Simulation summary

1. In2PAs (space group P3m1): GFN1-xTB (tight binding) C44 15.02 GPa, Poisson's ratio (Hill) 0.353, hardness (Vickers, empirical estimate) 2.976 GPa, vL (polycrystal) 4.116 km/s, isotropic aggregate VS 1.963 km/s, θD^el 218.5 K
2. Zn5S4Se (space group R3m): PET-OMat-S (machine-learned potential) C44 27.79 GPa, Poisson's ratio (Hill) 0.290, vL (polycrystal) 5.085 km/s, isotropic aggregate VS 2.767 km/s, θD^el 333.7 K
3. CsCl-type ScAl: PBEsol C44 95.52 GPa, Poisson's ratio (Hill) 0.269, direction-averaged Drude plasma frequency 3.513 eV, mean ρ0 × λ over crystal directions 19.80 10⁻¹⁶ Ω m²
4. CSi3 (space group P3m1): PET-OMat-S (machine-learned potential) C44 68.05 GPa
5. Sn2GeSiO8 (space group I-4): MACE-MPA-0 (machine-learned potential) C44 27.36 GPa, Poisson's ratio (Hill) 0.382, vL (polycrystal) 6.432 km/s, isotropic aggregate VS 2.807 km/s, θD^el 432.3 K
6. Al2CS (space group P3m1): PET-OMat-S (machine-learned potential) C44 38.60 GPa, Poisson's ratio (Hill) 0.233, vL (polycrystal) 8.039 km/s, isotropic aggregate VS 4.746 km/s, θD^el 625.2 K
7. Hf3Ta2Al3 (space group P63/mcm): MACE-MPA-0 (machine-learned potential) C44 60.96 GPa, Poisson's ratio (Hill) 0.318, vL (polycrystal) 4.442 km/s, isotropic aggregate VS 2.293 km/s, θD^el 288.2 K
8. TiN: r2SCAN C44 177.7 GPa; vs observed: C44 = 163 GPa (cubic)
9. CoRh (space group P-6m2): MACE-MPA-0 (machine-learned potential) C44 97.79 GPa, Poisson's ratio (Hill) 0.280, vL (polycrystal) 6.053 km/s, isotropic aggregate VS 3.346 km/s, θD^el 473.3 K
10. Pt3Au5 (space group P4mm): EAM (force field) C44 39.36 GPa
11. Al2PAs (space group P3m1): PET-OMat-S (machine-learned potential) C44 38.09 GPa, Poisson's ratio (Hill) 0.256, hardness (Vickers, empirical estimate) 6.519 GPa, vL (polycrystal) 6.632 km/s, isotropic aggregate VS 3.798 km/s, θD^el 447.2 K
12. HfSSe (space group P3m1): MACE-MPA-0+D3(BJ) (machine-learned potential) C44 10.00 GPa, Poisson's ratio (Hill) 0.217
13. SrSnSe2 (space group R-3m): PET-OMat-S (machine-learned potential) C44 36.22 GPa, Poisson's ratio (Hill) 0.256, vL (polycrystal) 3.931 km/s, isotropic aggregate VS 2.250 km/s, θD^el 239.4 K
14. TeMoO6 (space group P4/mmm): SevenNet-0 (machine-learned potential) C44 58.31 GPa
15. HfWN2 (space group P-6): SevenNet-l3i5 (machine-learned potential) C44 112.2 GPa, Poisson's ratio (Hill) 0.364, vL (polycrystal) 5.411 km/s, isotropic aggregate VS 2.499 km/s, θD^el 369.0 K
16. SnSiS4 (space group I-4): PET-OMat-S (machine-learned potential) C44 16.75 GPa